DFT results

At the r2SCAN+rVV10 level, Rh₂AsTe [P4mm, #99] shows a reflectance (450 nm) of 53 %, a reflectance (550 nm) of 52 %, a reflectance (633 nm) of 45 % and a reflectance (650 nm) of 44 %. According to DFT-r2SCAN, YInSn2 [P4/mmm] has a volume of 25.5 Å³ per atom. At the r2SCAN+rVV10 level, Au₂La₆NS [P2₁/c, #14] shows an electrons per atom (filled shells, La 5d) of 2.0, a band centre from the Fermi level (filled shells, La 5d) of -1.84 eV, an electrons per atom (filled shells, La 4f) of 0.1, a band centre from the Fermi level (filled shells, La 4f) of -2.19 eV, an electrons per atom (filled shells, Au 5d) of 9.5 and a band centre from the Fermi level (filled shells, Au 5d) of -4.92 eV. According to DFT-r2SCAN, ZnCu₂Sr₂O₂Se₂ [I4/mmm, #139] has a gap slope with pressure of 86.1 meV/GPa, a calculated gap slope with log volume of -6.66 eV, a calculated least direct gap slope with log volume of -6.66 eV and a hydrostatic bulk modulus of 77.4 GPa. According to DFT-HSE06, Y₆Te₅Se [C2/m, #12] has a calculated band gap of 0.00 eV. At the DFT-r2SCAN level, Y4O [Pm-3m] shows a mean Bader basin volume (Y) of 27.6 Å³ and a mean Bader basin volume (O) of 14.6 Å³. According to DFT-r2SCAN, the barium tin oxide Ba₄Sn₃O₁₀ [I4/mmm, #139] has a bulk modulus of 133 GPa. According to r2SCAN+rVV10, the lanthanum yttrium sulfide LaYS₃ [Pnma, #62] has a volume of 25.1 Å³ per atom. At the DFT-r2SCAN level, CaAuZn₃ intermetallic [Cmcm, #63] shows a mean Bader basin volume (Ca) of 14.2 Å³, a mean Bader basin volume (Au) of 28.4 Å³ and a mean Bader basin volume (Zn) of 17.8 Å³. At the DFT-r2SCAN level, Ti₅Ni₄Ir intermetallic [P4/mmm, #123] shows a mean interband ε2 from 800 to 2500 nm of 42. At the r2SCAN+rVV10 level, the cesium thallium magnesium bromide CsTlMgBr₄ [P2₁/m, #11] shows an electron effective mass of 0.80 electron masses. At the DFT-r2SCAN level, ScMg₂Al intermetallic [Pmmm, #47] shows an interband ε2 (0.5 eV) of 33, an interband ε2 (0.75 eV) of 37, an interband ε2 (1 eV) of 26, an interband ε2 (1.25 eV) of 24, an interband ε2 (1.5 eV) of 19 and an interband ε2 (2 eV) of 19. According to DFT-r2SCAN, V5Mo4Fe [P4/mmm] has a shear modulus of 76.3 GPa, a Young's modulus of 204 GPa, a Poisson ratio of 0.34, a density of 8.23 g/cm³, a hydrostatic bulk modulus of 212 GPa and a universal anisotropy index of 0.88. According to r2SCAN + spin-orbit coupling, KBSe4 [C2/c] has a valence spin splitting of 0.00 meV, a valence spin splitting coefficient α of 0.00 eV Å, a conduction spin splitting of 0.00 meV and a conduction spin splitting coefficient α of 0.00 eV Å. According to DFT-r2SCAN, MgRuIrO6 [P-31c] has a site moments (Ru) of 1.11 μB and a site moments (Ir) of -0.42 μB. At the r2SCAN+U level, MnCoP₄O₁₂ [C2/c, #15] shows a bulk over shear modulus of 1.88, a longitudinal sound speed of 5.72 km/s, a transverse sound speed of 3.19 km/s, a mean sound speed of 3.55 km/s, a Debye temperature of 459 K and a minimum lattice thermal conductivity of 1.3 W/(m K). At the r2SCAN+U+rVV10 shifted to the HSE06 gap level, CsMnInCl6 [P312] shows an onset of direct absorption at 1 per μm of 5.40 eV, a calculated onset above band gap of 1.23 eV, an onset of direct absorption at 10 per μm of 5.61 eV, a direct absorption at 589 nm of 0.00 per μm and an efficiency of an ideal solar cell 0.5 μm thick by direct absorption of 0.0 %. According to r2SCAN+rVV10, the barium lanthanum selenide BaLaSe₂ [P6₃/mmc, #194] has an interband ε2 (3 eV) of 0.55 and an interband ε2 (5 eV) of 5.6. According to DFT-r2SCAN, V₅SiC₂ [I4/mcm, #140] (remark: metallic, and in good metals electrons carry most of the heat) has a bulk over shear modulus of 1.39, a longitudinal sound speed of 9.13 km/s, a transverse sound speed of 5.53 km/s, a mean sound speed of 6.11 km/s, a Debye temperature of 828 K and a minimum lattice thermal conductivity of 2.3 W/(m K). According to DFT-HSE06, the silver manganese indium selenide AgMn₂InSe₄ [I-42m, #121] has a calculated band gap of 2.16 eV. At the r2SCAN+rVV10 level, C18H13F3INO2 [P-1] shows a volume of 10.3 Å³ per atom. At the r2SCAN shifted to the HSE06 gap level, the lead aluminum oxide PbAl₄O₇ [Pmn2₁, #31] shows an onset of direct absorption at 1 per μm of 5.69 eV, a calculated onset above band gap of 0.62 eV, an onset of direct absorption at 10 per μm of 5.98 eV, a direct absorption at 589 nm of 0.00 per μm and an efficiency of an ideal solar cell 0.5 μm thick by direct absorption of 0.0 %. At the r2SCAN+U level, Ca2TaVO6 [P-1] shows a hole mass (at 3° from the normal to the ab plane) of 6.0 m_e, a hole mass (at 3° from [110]) of 7.2 m_e and a hole mass (along [1−10]) of 15 m_e. According to DFT-r2SCAN, Y₄CoZn₃ intermetallic [P4/mmm, #123] has a mean Bader charge (Y) of 1.46 e, a mean Bader charge (Co) of -1.59 e and a mean Bader charge (Zn) of -1.42 e.